Computed values

initially bare NiSi(010), in the setting Pnma, whose b is the shortest axis, after adsorbing 7.1 Cl per nm², 1.13 nm² cell by r2SCAN+rVV10 (remark: a rebuilt layer, which a real surface needn't reach; the starting surface has a lower form) -> q_Si from Bader analysis before modification, averaged over surface Si that will bond to 1 added Cl 0.29 e, mean atoms-in-molecules (AIM) Bader charge after the modification for surface Si having 1 added Cl in its coordination shell 1.05 e, average length of intact back bonds to Ni and Si before modification, for surface Si that bonds to 1 added Cl 2.378 Å, average bond length d_avg of unbroken back bonds to Ni and Si (modified surface, surface Si bonded to 1 added Cl) 2.341 Å
Cl-passivated 2×1 Si(100) surface with each dimer atom capped by a single Cl, one impact of a neutral 35 eV Ar atom, incident along the normal, aimed at a point 0.1 Å from the highest atom, which is Cl, on a line that passes 0.10 Å from Cl 1.9 Å above the top and 0.67 Å from Si at the top, slab at 0 K by r2SCAN molecular dynamics (remark: one trajectory, not a mean) -> Ar projectile depth at deepest penetration (from the topmost host atom, positive downward) -2.96 Å, smallest projectile–Cl internuclear distance during the collision 1.47 Å, smallest projectile–Si internuclear distance during the collision 3.18 Å, maximum Si recoil energy in the slab 15.43 eV, maximum Cl recoil energy in the slab 18.67 eV